When InGa<sub>4</sub>Bi (P6/mmm) is calculated with r2SCAN (remark: doubtful), the density of states N(E) averaged over approximately E<sub>F</sub> ± 0.2 eV is 0.335 states/eV per atom.